With LDA, we obtain for CdZnS$_{2}$ (#160) a conduction-band effective mass of 0.14 m0.
With AM05, we obtain for SrLiBiTe$_{3}$ (#11) a conduction-band effective mass of 0.20 m0.